| Compound | Space group | Case | Theory | Remark | Result |
|---|---|---|---|---|---|
| reaction Al(C2H5)(Cp)* → Al(C2H5)* + (Cp)* on Al-terminated Al3Ti(110) | - | - | RPBE//rev-vdW-DF2 | this method puts whole depositions too far uphill | surface reaction energy ΔE, each adsorbate in its own cell -0.27 eV |
| amorphous InGaZnO4 | - | Zn atom (bonded to 3 O at 1.88 to 1.89 Å), defect-free, quenched sample 3 | HSE06 on r2SCAN geometries | such values missed their lab check; a learned potential made the glass | electric quadrupole interaction constant C_Q(⁶⁷Zn) 52.7 MHz |
| gas-phase ion-pair formation e⁻ + Ru(NMe2)2 → Ru(NMe2)⁺ + NMe2⁻ + e⁻ | - | - | ωB97M-V//ωB97X-D3(BJ) | not checked against measurements; a ground state's spin is unsure | thermodynamic threshold energy at 0 K 9.06 eV |
| SiF(OSiH₃)₃ + H₂SO₄ → SiF(OSiH₃)₂(OS(O)₂(OH)) + SiH₃(OH) in water | - | 1 molar in pure water, molecules treated as undissociated, explicit solvent omitted | r2SCAN-D4/SMD//B3LYP-D4 | checked against only a few measurements | free energy of reaction ΔG_r (T = 25 °C) 33.0 kJ mol⁻¹ |
| the gas-phase ion-pair formation e⁻ + SrBr2 → SrBr⁺ + Br⁻ + e⁻ | - | - | PBE0-D3(BJ)//ωB97X-D3(BJ) | not checked against measurements | thermodynamic threshold energy at 0 K 6.58 eV |
| gas-phase dissociative ionization e⁻ + ZrCl4(NMe3) → ZrCl3(NMe3) + Cl⁺ + 2 e⁻ | - | - | r2SCAN-D4//ωB97X-D3(BJ) | not checked against measurements | thermodynamic threshold energy at 0 K 17.76 eV |
| bare α-Al2O3(0001) | - | Nb atom (in Cl4Nb; bonded to 4 Cl, and to 3 O of the surface) of reacted NbCl5 (split into Cl4Nb (on Al and O) and Cl (on Al)), coverage 0.73 per nm² | HSE06 ΔSCF on r2SCAN+rVV10 geometries | its lab check passed, but had no case like this; its calibration, in a metal, may not carry over; other products may be lower; less sure, as electrons probably drifted into a level that the hole pulls down; less sure for a transition metal in a compound | Nb 3d5/2 core ionization energy (relative to the vacuum level of the surface with no adsorbate, calibrated using one experimental peak) 212.94 eV |
| orthorhombic titanium disilicide (TiSi₂) | Cmcm | one H atom captured by the Si monovacancy, lowest-energy Si site, H coordinated by 3 Ti and 3 Si | DFT-r2SCAN | not checked against measurements | binding energy of interstitial hydrogen to the vacancy excluding ZPE (positive for attraction) 1.02 eV; E_b of interstitial H to the vacancy (with ZPE, E_b > 0 for attraction) 1.07 eV |
| diamond cubic Si | Fd-3m | Mn on Si's site, net spin 3 μB at charge 0 and 4 μB at charge -1 | DFT-r2SCAN | may be a broken-symmetry spin state; the carrier changes its orbital on the way; such barriers missed their lab check, and real ones can be far lower | nonradiative electron capture barrier in the Marcus approximation, charge state 0 before capture 0.12 eV |
| gaseous Zr(OMe) | - | name: methoxozirconium | PBE0-D3(BJ)//ωB97X-D3(BJ) | not checked against measurements | vertical ionization energy 5.81 eV; adiabatic ionization potential 5.77 eV; electron affinity at the fixed neutral geometry 0.44 eV; adiabatic electron affinity E_ea 0.53 eV; anion VDE 0.63 eV |
| rutile SnO2 | P42/mnm | Al on Sn's site next to Ta on Sn's site, charge 0 | DFT-r2SCAN | such values missed their lab check, which had only other elements | Sn 3d initial-state CLS (binding-energy scale, perfect-crystal reference) of one atom at a distance of 4.7 Å from the defect centre -0.09 eV; Sn 3d initial-state CLS (binding-energy scale, perfect-crystal reference) of one atom at a distance of 4.9 Å from the defect centre 0.18 eV |
| Cl diffusion along the coincidence interface of Mo(110) with Ti-terminated TiN(111) | - | matched at 14:13 surface cells, rotated by 0.8°, TiN strained by 0.2% and -2.7% | RPBE | the same calculation in r2SCAN missed its lab check; an idealized interface | energy penalty for substitutional occupancy by Cl relative to its most stable state there 0.00 eV; energy of interstitial or interstitialcy Cl above the most favourable Cl configuration there 0.52 eV |